First-principles data

HSE06 hybrid DFT gives the nitrogen-titanium pair (NO–TiHf) in monoclinic HfO2 (charge state +2, total spin 1/2, O site with CN = 3 (avg. O–Hf 2.08 Å), point group ≈ C1) a net spin magnetization summed over all Hf sites of 0.01 electrons, a net spin magnetization summed over all N sites of 0.79 electrons, a net spin magnetization summed over all O sites of 0.23 electrons and a net spin magnetization summed over all Ti sites of -0.04 electrons.
HSE06 hybrid DFT gives the silicon-vacancy pair (SiHf–VHf) in hafnon (HfSiO4) (charge state -1, total spin 1/2, approximate point group C1) a net spin magnetization summed over all Hf sites of -0.01 electrons, a net spin magnetization summed over all O sites of 1.01 electrons and a net spin magnetization summed over all Si sites of -0.01 electrons.
DD-PBE0 on HSE06 geometries predicts that the tungsten-vacancy pair (WHf–VO) in ordered Hf0.5Zr0.5O2 (space group Pc) (spin-1/2 center of approximate C1 symmetry in the +3 charge state, on the O site bonded to 2 Hf and 2 Zr (mean bond length 2.19 Å), polar o-phase, Hf and Zr ordered on alternate (001) planes) has a net spin magnetization summed over all Hf sites of 0.01 electrons, a net spin magnetization summed over all O sites of 0.23 electrons, a net spin magnetization summed over all W sites of 0.72 electrons and a net spin magnetization summed over all Zr sites of 0.04 electrons.